Within HSE06 on r²SCAN geometries, tellurium-doped GaAlAs₂ (P-4m2) with [Te_As] = 1.4×10²¹ cm⁻³ (6.25% of that sublattice) (ordered alloy, periodic array of neutral dopants, at the undoped r2SCAN lattice, no spin-orbit coupling) (remark: this method missed its lab check; the sampled k-points may miss some valleys) is found to have a Fermi energy measured from the top of the valence band of 2.340 eV, a shift of the absorption edge to higher energy of 0.487 eV, an optical effective mass of electrons m*_opt of 0.358 m₀ and a Drude plasma frequency of 2.30 eV.
Within TASK on r²SCAN geometries, GaAlAs₂ (P-4m2) doped with silicon to 6.8×10²⁰ cm⁻³ (6.25% of the gallium sites) (ordered alloy, periodic array of neutral dopants, at the undoped r2SCAN lattice, no spin-orbit coupling) (remark: the same calculation in HSE06 missed its lab check; the sampled k-points may miss some valleys) is found to have a Fermi energy measured from the top of the valence band of 2.377 eV, an optical effective mass of electrons m*_opt of 0.349 m₀ and a Drude plasma frequency of 1.64 eV.
Within HSE06 on r²SCAN geometries, sulfur-doped GaAlAs₂ (P-4m2) with [S_As] = 1.4×10²¹ cm⁻³ (6.25% of that sublattice) (ordered alloy, periodic array of neutral dopants, at the undoped r2SCAN lattice, no spin-orbit coupling) (remark: this method missed its lab check; the sampled k-points may miss some valleys) is found to have a Fermi energy measured from the top of the valence band of 2.285 eV, a shift of the absorption edge to higher energy of 0.432 eV, an optical effective mass of electrons m*_opt of 0.373 m₀ and a Drude plasma frequency of 2.25 eV.
Within HSE06 on r²SCAN geometries, silicon-doped InAlP₂ (P-4m2) with [Si_Al] = 1.4×10²¹ cm⁻³ (12.5% of that sublattice) (ordered alloy, periodic array of neutral dopants, at the undoped r2SCAN lattice, no spin-orbit coupling) (remark: this method missed its lab check; the Fermi level is uncertain; the sampled k-points may miss some valleys) is found to have a Fermi energy measured from the top of the valence band of 2.557 eV.
Within LAK on r²SCAN geometries, InN (space group P6_3mc) doped with 8.9×10²⁰ cm⁻³ of Se replacing 2.78% of the N atoms (periodic array of neutral dopants, at the undoped r2SCAN lattice, no spin-orbit coupling) (remark: the same calculation in HSE06 missed its lab check) is found to have a Fermi energy measured from the top of the valence band of 1.878 eV, a shift of the absorption edge to higher energy of 1.686 eV, an optical effective mass of electrons m*_opt of 0.413 m₀ and a Drude plasma frequency of 1.72 eV.
CdSe:In (wurtzite, P6₃mc) with In replacing 2.78% of the Cd atoms (4.9×10²⁰ cm⁻³) (periodic array of neutral dopants, at the undoped r2SCAN+rVV10 lattice, no spin-orbit coupling) was studied in TASK on r²SCAN geometries (remark: the same calculation in HSE06 missed its lab check), where its Fermi energy measured from the top of the valence band equals 2.806 eV and its shift of the absorption edge to higher energy equals 0.869 eV.
InGaZnO4 (R3m) with Re on 11.1% of the Zn sites (1.4×10²¹ cm⁻³) (crystal with Ga and Zn in separate layers, periodic array of neutral dopants, at the undoped r2SCAN lattice, site symmetry 1, no spin-orbit coupling) was studied in LAK on r²SCAN geometries (remark: the same calculation in HSE06 missed its lab check; another form is close in energy, and other methods may prefer it), where its Fermi energy measured from the top of the valence band equals 3.415 eV, its shift of the absorption edge to higher energy equals 1.426 eV, its optical effective mass of electrons m*_opt equals 0.491 m₀ and its Drude plasma frequency equals 1.96 eV.
Within HSE06 on r²SCAN geometries, N-site-doped InN (P63mc, [Se]/([Se]+[N]) = 6.25%, N_Se = 2.0×10²¹ cm⁻³) (periodic array of neutral dopants, at the undoped r2SCAN lattice, no spin-orbit coupling) (remark: this method missed its lab check) is found to have a Fermi energy measured from the top of the valence band of 2.644 eV, a shift of the absorption edge to higher energy of 2.263 eV, an optical effective mass of electrons m*_opt of 0.517 m₀ and a Drude plasma frequency of 2.31 eV.
sulfur-doped GaP (F-43m) with a dopant concentration of 7.7×10²⁰ atoms/cm³ (3.12% of the phosphorus replaced) (periodic array of neutral dopants, at the undoped r2SCAN lattice, no spin-orbit coupling) was studied in r2SCAN meta-GGA (remark: the same calculation in HSE06 missed its lab check; the sampled k-points may miss some valleys), where its Fermi energy measured from the top of the valence band equals 2.076 eV, its optical effective mass of electrons m*_opt equals 0.424 m₀ and its Drude plasma frequency equals 1.58 eV.
selenium-doped GaP (F-43m) with a dopant concentration of 7.7×10²⁰ atoms/cm³ (3.12% of the phosphorus replaced) (periodic array of neutral dopants, at the undoped r2SCAN lattice, no spin-orbit coupling) was studied in HSE06 on r²SCAN geometries (remark: this method missed its lab check; the sampled k-points may miss some valleys), where its Fermi energy measured from the top of the valence band equals 2.468 eV, its optical effective mass of electrons m*_opt equals 0.406 m₀ and its Drude plasma frequency equals 1.62 eV.
Within HSE06 on r²SCAN geometries, diamond (Fd-3m) with As on 0.781% of the C sites (1.4×10²¹ cm⁻³) (periodic array of neutral dopants, at the undoped r2SCAN lattice, no spin-orbit coupling) (remark: this method missed its lab check) is found to have a Fermi energy measured from the top of the valence band of 5.375 eV.
Within LAK on r²SCAN geometries, R3m-structured InGaZnO₄ with 4.9×10²⁰ Ge atoms per cubic centimeter in place of 4% of its Ga atoms (crystal with Ga and Zn in separate layers, periodic array of neutral dopants, at the undoped r2SCAN lattice, no spin-orbit coupling) (remark: the same calculation in HSE06 missed its lab check) is found to have a Fermi energy measured from the top of the valence band of 2.706 eV, a shift of the absorption edge to higher energy of 0.730 eV, an optical effective mass of electrons m*_opt of 0.357 m₀ and a Drude plasma frequency of 1.38 eV.